amorphous In-Ga-Zn oxide (In:Ga:Zn = 2:3:1), O atom (neighbours Ga at 1.84 Å (which has 4 O), Ga at 1.95 Å (4 O), In at 2.12 Å (6 O); 2.35 Å from the defect) at interstitial H (charge -1; as H on metal; nearest metals Zn at 1.6 Å, Ga at 1.7 Å, Ga at 3.2 Å, Ga at 3.5 Å and Zn at 3.6 Å) / LAK ΔSCF on r²SCAN geometries (remark: not checked against measurements; a learned potential made the glass; usually not the lowest form at this charge; without the cell's charged background, about 0.2 eV higher per unit of positive charge) / O 1s core-level shift (CLS) from the mean O binding energy in the pristine film -0.47 eV
amorphous InGaO_x (In/Ga = 1/1), O atom (neighbours Ga at 1.86 Å (which has 4 O), In at 2.09 Å (5 O), In at 2.12 Å (6 O)), quenched structure 8, no defects / r²SCAN ΔSCF (remark: not checked against measurements; a learned potential made the glass) / O 1s core-level shift (CLS) from the mean O binding energy in the pristine film 0.04 eV
amorphous InZnO_x (In/Zn = 2/1), O atom (neighbours Zn at 1.87 Å (which has 4 O), Zn at 1.90 Å (4 O), Zn at 1.92 Å (4 O); 3.44 Å from the defect) at an O vacancy holding one H (charge -1; as H on metal; the missing O was bonded to 3 In; nearest metals In at 1.8 Å, In at 2.0 Å, In at 3.0 Å, In at 3.5 Å and Zn at 3.5 Å) / r²SCAN ΔSCF (remark: not checked against measurements; a learned potential made the glass; it may ionize in a larger cell; metals trap two of the electrons, and in HSE06 such forms are almost never as stable as charge +1; includes a lasting rearrangement of the glass; without the cell's charged background, about 0.2 eV higher per unit of positive charge) / O 1s core-level shift (CLS) from the mean O binding energy in the pristine film -0.55 eV
amorphous Ga-Zn oxide (Ga:Zn = 1:5), O atom (neighbours Zn at 1.86 Å (which has 3 O), Zn at 1.99 Å (4 O), Zn at 2.05 Å (4 O), Zn at 2.08 Å (5 O); 4.0 Å from the defect) at interstitial H (charge -1; as H on metal; nearest metals Zn at 1.6 Å, Zn at 1.7 Å, Zn at 3.1 Å, Zn at 3.5 Å and Ga at 3.5 Å) / LAK ΔSCF on r²SCAN geometries (remark: not checked against measurements; a learned potential made the glass; usually not the lowest form at this charge; includes a lasting rearrangement of the glass; without the cell's charged background, about 0.2 eV higher per unit of positive charge) / O 1s core-level shift (CLS) from the mean O binding energy in the pristine film 0.01 eV
clean β-Si₃N₄(0001) surface, O atom (bonded to C; O-C 1.14 Å; one of 3 alike) of intact adsorbed Mo(CO)6, at a coverage of 0.67/nm² / PBEsol ΔSCF on r²SCAN+rVV10 geometries (remark: not checked against measurements; the surface is metastable, as it has a lower form; at best metastable, as a reacted form is lower) / core-level O 1s binding-energy shift relative to O bonded to C in gaseous hexacarbonylmolybdenum -0.96 eV
amorphous GaZnO_x (Ga/Zn = 1/1), O atom (neighbours Ga at 1.82 Å (which has 4 O), Zn at 1.89 Å (3 O), Ga at 1.91 Å (4 O); 2.81 Å from the defect) at an O vacancy (charge 0; the missing O was bonded to 2 Ga and 1 Zn; nearest metals Zn at 1.4 Å, Ga at 1.7 Å, Ga at 3.0 Å, Ga at 3.1 Å and Ga at 3.4 Å) / r²SCAN ΔSCF (remark: not checked against measurements; a learned potential made the glass) / O 1s core-level shift (CLS) from the mean O binding energy in the pristine film 0.48 eV
a-InGaZnO₄ at a low density of 5.24 g/cm³, O atom (of those within 4 Å) whose 1s level changes most at an O vacancy holding two H (charge 0) / r²SCAN ΔSCF (remark: not checked against measurements; a learned potential made the glass; some sites include a lasting rearrangement of the glass) / mean O 1s binding energy of 9 sites minus that of all O atoms in the defect-free film 0.10 eV / O 1s binding energy minus its mean over O atoms in the defect-free film, lowest of 9 sites -0.90 eV / O 1s core-level binding energy shift relative to the O average in the defect-free film (maximum over 9 sites) 0.82 eV / 1σ spread of the O 1s core-level binding-energy shift over 9 sites 0.50 eV
Al₂O₃/cation-terminated In₀.₅Ga₀.₅As(001), O atom (bonded to 1 Ga at 1.83 Å, 1 Al at 1.86 Å and 1 In at 2.24 Å; 1.8 Å from the defect's centre; 0.4 Å into the amorphous Al2O3 from the interface) at a Ga dangling bond (backed by two As and one O) (charge +1; 0.8 Å into the In0.5Ga0.5As from the interface) in a stack / r²SCAN ΔSCF on HSE06 geometries (remark: atoms' shifts narrowly missed their lab check; one small model of the interface; the alloy is an ordered stand-in) / O 1s core-electron binding energy shift (ΔCEBE), zeroed at the interior average of the amorphous Al₂O₃ film without the defect -0.21 eV